Calculated properties

The (11-20) surface of NiAs-type CrTe (space group P63/mmc) (6.2 Å film) was studied in WC, where its density of states N(E) averaged over approximately EF ± 0.4 eV equals 0.433 states/eV per atom, its electron spin polarization in an energy window around EF equals 78.88 % and its largest on-site spin moment equals 4.274 μ_B.
Hf5NbCN5 (space group P3m1) was studied in r2SCAN+D3(BJ)-ATM, where its density of states N(E) averaged over approximately EF ± 0.4 eV equals 0.287 states/eV per atom.